According to r²SCAN on r²SCAN+rVV10 geometries, reacted HNEtMe (turned into C3H10N (with H from the slab, with no bond to the surface)) on α-quartz SiO2(0001) with 9.7 geminal silanols per nm² (coverage 0.70 per nm²) (remark: other products may be lower) has a vacuum-level shift upon adsorption (vs. the adsorbate-free surface) of -0.97 eV.